compound & space group & method & volume [Å³ per atom] \\
\hline
N4 Y1 Zr5 & C2/m & r²SCAN & 15.1 \\
Cu1 O4 Ru1 & Cmmm & r²SCAN & 10.1 \\